First-principles data

Task: estimate the DFT-HSE06 result for Cr1 F6 Fr1 in C2/m.
Answer: calculated band gap E_g 2.9 eV

Task: estimate the DFT-HSE06 result for Fe4 Se1 Te3 in Imm2.
Answer: calculated band gap E_g 0.8 eV